First-principles data

## AgCuAl (C2/m, No. 12)
DFT-PBEsol results
D(E) averaged from about 0.2 eV below to about 0.2 eV above EF: 0.242 states/eV per atom

## RuCu3 (P4/mmm), +4.5% shear strain between [110] and [001]
vdW-DF results
D(E) averaged from about 0.2 eV below to about 0.2 eV above EF: 0.873 states/eV per atom
⟨vF⟩: 3.966 10⁵ m/s
E_strain: 6.248 meV/atom
shear stress: 3.372 GPa